rev-vdW-DF2 run on Al(CH3CH(CH2)CH3)2(acac) adsorbed on Al/Cu-terminated θ-CuAl2(101), acac: acetylacetonate finished: longest C-O bond length in the adsorbate = 1.50 angstrom
rev-vdW-DF2 run on Ru(CO)4 adsorbed on Al-terminated RuAl(100) precovered with 13.0 H per nm², 1.07 nm² cell (remark: the layer rearranges into a higher form than its reference, and a lower one may exist; it may split as it lands) finished: longest C-O bond length in the adsorbate = 1.33 angstrom